- clean rutile SnO2(110), ordered monolayer of the alcohol C12H26O (R-OH → RO* + H*, R = dodecyl, H* on a surface anion), 3.11 molecules per nm², 2 per cell: r2SCAN+rVV10 on rev-vdW-DF2 geometries (remark: not checked against measurements; sensitive to the slab's thickness) reaction energy per molecule (from the uncoated surface and the gas, negative if favourable) -2.85 eV
- bare (111)-oriented iridium surface, ordered monolayer of the carboxylic acid C3H6O2 (R-COOH → RCOO* + ½ H2, R = ethyl), 5.24 molecules per nm², 1 per cell: optB88-vdW on rev-vdW-DF2 geometries (remark: this kind of calculation missed its lab check; such changes were mostly too negative; noisy by about 0.05 eV) change in work function on coating -2.23 eV
- slab of Ge(110) whose top-layer atoms are each capped with one H, etch step (*Ge)(*GeH)2GeH + CF2(g) → (*Ge)(*GeH)GeH-CF2-*GeH (CF2 inserting into the Ge-Ge chain bond), 1.36 nm² cell: r2SCAN+rVV10 (remark: its k-points omit Γ, so the gap may be too wide) highest occupied level of the slab (before the step, relative to vacuum) -4.97 eV, lowest unoccupied level of the slab (before the step, relative to vacuum) -2.84 eV
- the gas-phase protolysis Ni(dmap)2 + CH3OH → Ni(CH3O)(dmap) + Hdmap, Hdmap: 1-dimethylamino-2-propanol, dmap: 1-dimethylamino-2-propoxide: ωB97M-V//ωB97X-D3(BJ) (ωB97X-V for some structures) (remark: this method missed its lab check on activation energies; the saddle lies below the separated products) activation enthalpy at 298 K (from separated reactants, triplet path) -37.8 kJ/mol